Computed values

InSe, sheet, strained +1% along both in-plane axes by DFT-PBE => electron affinity 4.6 eV
HfZrSnS6, sheet by DFT-PBEsol => electron affinity 6.0 eV
CoC2N2S2, sheet by DFT-r2SCAN (remark: doubtful) => electron affinity 5.1 eV
HfSnS4, sheet by DFT-PBEsol => electron affinity 6.3 eV
MgPbO2, sheet, strained -1.5% along both in-plane axes by rSCAN (remark: doubtful) => electron affinity 1.3 eV
P2Te2Se, sheet by DFT (LDA) => electron affinity 4.1 eV
BiSbSeTe2, sheet, +3% uniaxial strain along the shortest lattice vector by DFT-r2SCAN => electron affinity 4.6 eV
Nb2MoS4Se2, sheet by DFT-PBEsol (remark: doubtful) => electron affinity 5.8 eV
Ge2SbAlS5, sheet, strained -1.6% along both in-plane axes by RPBE (remark: doubtful) => electron affinity 4.0 eV
SnO, sheet, +0.5% uniaxial strain along the shortest lattice vector by DFT-r2SCAN => electron affinity 2.4 eV
CoCl2, sheet by r2SCAN+rVV10 => electron affinity 5.3 eV
GeS, sheet, -1.2% biaxial strain in its plane by DFT-PBEsol => electron affinity 3.3 eV